compound, space group, case, method, E(ε) − E(0) [meV atom⁻¹], "σ (uniaxial, tension positive) [GPa]"
Mo₄SeTe₇, P3m1, "under uniaxial strain of +1% in the [11̄00] direction, other dimensions fixed", LDA, 1.052, 1.386